crystal, system, method, ⟨d(S–Ga)⟩ over 3 Ga neighbors of the defect S [angstrom]
hexagonal GaN, "S_N–Ca_Ga, q = 0, C3v", HSE06 at r2SCAN's lattice, 2.225